DFT results

Crystal, Symmetry, Method, Density of states within about 0.4 eV of the Fermi level [states/eV per atom]
ordered PtNi₂Al₂.₇₅Ga₀.₂₅, "I4/mmm, No. 139", hybrid DFT (HSE06), 0.299